First-principles data

When KTaO3 (Pm-3m) (cubic perovskite, [111] uniaxial-stress tensile loading, transverse and shear stresses relaxed) is calculated with r2SCAN (remark: run without spin, though a magnetic state lies lower at the highest stress; past the first instability in r2SCAN), the shortest K-O distance (among the unstrained crystal's neighbours, at the highest stress) is 2.63 Å, the longest K-O distance (among the unstrained crystal's neighbours, at the highest stress) is 3.78 Å, the shortest Ta-O distance (among the unstrained crystal's neighbours, at the highest stress) is 2.3 Å and the longest Ta-O distance (among the unstrained crystal's neighbours, at the highest stress) is 2.30 Å.